DFT (PBEsol) run on HfTiN2 (space group P3m1), O substituting for N (site 4 of 6), 5.56% O finished: unit-cell parameter a = 3.095 Å, cell parameter along the c axis = 15.05 Å, doped-site bond distance d_avg, averaged over the 6 nearest neighbours = 2.269 Å, ΔV_atom/V_atom = 0.191 %
PBE+D3(BJ) run on Hf3Zr4TaS16 (space group P3m1, #156) finished: density ρ = 5.195 g/cm^3, average nearest-neighbor distance ⟨dNN⟩ = 2.537 Å, unit-cell parameter a = 3.581 Å, cell parameter along the c axis = 45.88 Å, average distance from Hf to its 6 nearest neighbors = 2.532 Å, average distance from Ta to its 6 nearest neighbors = 2.515 Å
HSE06+D3(BJ)-ATM run on GaTeCl (space group Pnnm), sheet, 3 layers finished: ionization potential = 7.11 eV
DFT (PBEsol) run on SnGe2 (space group P-6m2, #187), neutral germanium self-interstitial (Ge_{i}), 36 atoms per supercell (remark: doubtful) finished: cell spin magnetic moment = 0.362 μ_B, maximum atom-resolved spin moment = 0.079 μ_B